Calculated properties

Sc4YN5 in I4/mmm, No. 139 | PET-OMAD-S (machine-learned potential) (remark: without LO-TO splitting) | ω_max(Γ): 650 1/cm
CdHg5Te6 in Pm, No. 6 | PET-OMat-S (machine-learned potential) (remark: without LO-TO splitting) | ω_max(Γ): 135 1/cm
In3P2As in P3m1, No. 156, -0.75% equibiaxial strain in (0001) | GFN1-xTB (tight binding) (remark: without LO-TO splitting) | ω_max(Γ): 339 1/cm
In2GaP2As in Imm2, No. 44 | PBE+D3(BJ) (remark: without LO-TO splitting) | ω_max(Γ): 357 1/cm